First-principles data

1. AgPd4Y5 in P4/mmm, #123: DFT (r2SCAN) worst-axis resistivity scaling figure of merit ρ_0 × λ 11.4 ×10⁻¹⁶ Ω m²
2. NaCdIn2 in Cmcm: DFT (r2SCAN) principal EFG component V_zz at the In site -5.83 ×10²¹ V/m², η_Q(In) 0.06, In NQCC (absolute value) 109 MHz, max. NQR freq. (In) 18.1 MHz
3. NiRh4ZnAl2 in P4/mmm: DFT (r2SCAN) interband ε_2 at 3 eV 13, interband ε_2 at 5 eV 4.7
4. SrCaAg4In2 in R-3m: DFT (r2SCAN) mean Bader basin volume V_Bader of Sr 20.4 Å3, mean Bader basin volume V_Bader of Ca 14.3 Å3, mean Bader basin volume V_Bader of Ag 26.3 Å3, mean Bader basin volume V_Bader of In 26.6 Å3
5. Mn3AlC in Pm-3m: DFT (r2SCAN) L* (CIELAB colour) 75, CIELAB a* 1, b* value 4, C*_ab 4
6. AgBiF6Li2 in R3, #146: DFT (r2SCAN) energy above the convex hull 27 meV/atom, atomisation energy per atom 3.88 eV/atom, density ρ 6.24 g/cm^3, E_form (SOC) -2.465 eV/atom
7. OSn in Pca21, #29: r2SCAN+rVV10 in-plane conduction-band effective mass 0.50 m_0, electron DOS effective mass 1.4 m_0, effective DOS N_c (T = 300 K) 4.2e+19 per cm³, energy separation between the two lowest conduction bands 0.00 eV, effective hole mass 0.95 m_0, in-plane hole mass 1.3 m_0
8. Ir4La2MnSi3 in P-4m2, #115: DFT (r2SCAN) maximum sphere-projected spin moment 3.53 μ_B